Simulation summary

tetragonal niobium trialuminide (space group #139), off-center substitutional F at the Al site, Al site, Wyckoff position 4d, Al3Ti-type (D0_22) / r2SCAN / relaxation volume in a 256-site supercell 3.5 Å^3 / nearest defect atom–Al distance 1.85 angstrom / off-center displacement of the F defect atom 1.22 angstrom / Q$_{Bader}$(F), defect atom -0.95 e
gas-phase reaction MoCp2 + HOSiH2OSiH2OH → MoH(OSiH2OSiH2OH)Cp2, second reactant: a molecular model of a pair of neighbouring silanols; surface modeled: silica / PBE0-D3(BJ)//ωB97X-D3(BJ) (remark: not checked against measurements; a proton relay through the neighboring OH wasn't searched, and can be far lower) / Δ‡H at 298 K (singlet PES, referenced to separated reactants) 0.1 kJ mol⁻¹
gas-phase dissociative electron attachment e⁻ + GeCl4(NHMe2) → GeCl4⁻ + HNMe2 / PBE0-D3(BJ)//ωB97X-D3(BJ) (remark: not checked against measurements) / minimum energy thermochemically required for the reaction at 0 K -1.63 eV
wurtzite AlN with Hf on 6.25% of the cation sites and compensating vacancies on 2.08% of the cation sites, stress-free, one quasi-random Al44Hf3N48 cell, single domain / r²SCAN+rVV10 (remark: not checked against measurements) / stiffness coefficient C11 370 GPa / stiffness coefficient C12 140 GPa / stiffness coefficient C13 110 GPa / stiffness coefficient C33 327 GPa / stiffness coefficient C44 111 GPa
reaction Al(CH3CH(CH2)CH3)2(CH3O)* → Al(CH3CH(CH2)CH3)2* + CH3O* on Al-terminated Al3Ta(110) / rev-vdW-DF2 / d$_{TS}$(Al-O), breaking bond 2.75 angstrom / modulus of the imaginary harmonic frequency of the transition structure on a rigid slab 152 cm⁻¹ / net atomic Bader charges summed over the adsorbate in the transition state -1.09 e / ΔZPE‡ (forward) -0.01 eV
Al(C2H5)2(dmap) adsorbed on Al-terminated θ-CuAl2(001), dmap: 1-dimethylamino-2-propoxide / r²SCAN+rVV10//rev-vdW-DF2 (remark: the same calculation in rev-vdW-DF2 missed its lab check on binding energies) / harmonic Gibbs free energy of adsorption at 10 Pa and 200 °C -0.44 eV / harmonic Gibbs free energy of adsorption at 10 Pa and 300 °C -0.14 eV / harmonic Gibbs free energy of adsorption at 10 Pa and 400 °C 0.16 eV
Pca2_1 HfO$_{2}$ (001) slab in vacuum (6 cation layers), polar axis along c, under -1.5% biaxial strain, 1 OH⁻ adsorbed on the positive surface and 1 H⁺ on the negative surface per 25 Å² cell / r²SCAN on r²SCAN+rVV10 geometries (remark: not checked against measurements) / E$_{surf}$ (mean of both faces, relative to the equally strained crystal and free H2O at 0 K) 1.37 J/m^2 / energy relative to the bulk monoclinic (P21/c) phase without strain and free H2O at 0 K 456.2 meV per cation / E$_{rel}$ of the parent bulk at equal strain (ref. unstrained bulk m-phase, P21/c) 93.3 meV per cation
the gas-phase reaction Ba(EtCp)2 → Ba(EtCp) + EtCp / PBE0-D3(BJ) (remark: not checked against measurements) / bond dissociation enthalpy, ΔH_298 358.4 kJ mol⁻¹ / entropy of reaction at 298 K and 1 bar 202 J/(mol K)